Computed values

crystal & space group & system & functional & mean strain normal to the load axis [%] \\
\hline
N₃NbTa₂ & P-6m2, no. 187 & under uniaxial strain of -0.8% in the [1-100] direction & PBE & 0.175 \\
ThRu2Ge2 & I4/mmm & +1.6% uniaxial strain along [110] & r2SCAN & -0.404 \\